{"formula": "Fe2Co2PtNi", "sg": "#123", "xc": "HSEsol", "magnetic moment [μB/atom]": 1.9}
{"formula": "Ta3Ag", "sg": "#65", "xc": "r2SCAN meta-GGA", "density of states within about 0.2 eV of the Fermi energy [states/eV per atom]": 0.786, "mean magnitude of the group velocity on the Fermi surface [10⁵ m/s]": 4.073, "direction-averaged ωp [eV]": 5.394, "ρ0λ averaged over transport directions [10⁻¹⁶ Ω m²]": 9.408}